Simulation summary

Q: What does MACE-MPA-0 (machine-learned potential) give for CuSbS3 in #12?
A: The E_f is -0.03 eV per atom.

Q: What does GGA-PBEsol give for a Sr3SeTe2(001) slab in #71 (20.6 Å film)?
A: The calculated lowest direct band-gap energy E_dir is 1.326 eV.

Q: What does HISS give for a BiRbF6(11-20) slab in #148 (3.9 Å film) (remark: doubtful: it includes the strain energy of another functional's geometry)?
A: The surface energy σ is 0.07 J/m².

Q: What does HSE06 hybrid DFT give for a HgP2(11-20) slab in #8 (6.7 Å film)?
A: The WF is 4.84 eV.

Task: estimate the HSE06 hybrid DFT result for a neutral vacancy on the nickel sublattice (VNi) in Ni2SrSi2 in #139 (25-atom cell).
Answer: density of states within about 0.4 eV of the Fermi energy 0.412 states/eV per atom

Q: What does GGA-PBEsol give for La4Au3Cu in Pmm2?
A: The density of states within about 0.4 eV of the Fermi energy is 0.885 states/eV per atom.

Q: What does GGA-PBEsol give for Sn4CuTi in #124?
A: The E_f is -0.12 eV per atom.

Q: What does r2SCAN meta-GGA give for a neutral oxygen interstitial (O_i) in NiAgTe2 in #166 (28-atom cell, from the pure elements)?
A: The energy of formation is -0.82 eV.